Calculated properties

Calculations on V_S with NH added near the interface between amorphous HfO2 and monolayer MoS2 (d = 1.5 Å from interface 1 into ML MoS2) with TASK (remark: one site in one model; the passivant doesn't stay bonded at the defect; includes a wider rearrangement of the stack; the same calculation in HSE06 missed its lab check) yield a Fermi level at the +2/+1 charge-state crossover, relative to the monolayer MoS2 VBM of 0.22 eV and a Fermi level at the +1/0 charge-state crossover, relative to the monolayer MoS2 VBM of 0.56 eV.
With r²SCAN+rVV10, we obtain for a near-interface hydrogen interstitial in a-Al2O3/ML-MoS2 (site in a-Al2O3 at 2.4 Å from interface no. 1, bound to 1 O in the +1 state and to 1 H in the -1 state) (remark: one site in one model; a metastable level in HSE06; the defect moves or rebonds away from this site; the same calculation in HSE06 missed its lab check) a Fermi level at the 0/-1 charge-state crossover, relative to the monolayer MoS2 VBM of 0.79 eV.
Calculations on a vacant O site near the amorphous SiO2/monolayer MoS2 interface (site in the amorphous SiO2 film, 5.1 Å off interface 1, CN = 2 (Si)) with HISS (remark: one site in one model; one charge is only metastable; the same calculation in HSE06 missed its lab check) yield a Fermi level at the +1/0 charge-state crossover, relative to the monolayer MoS2 VBM of -0.39 eV.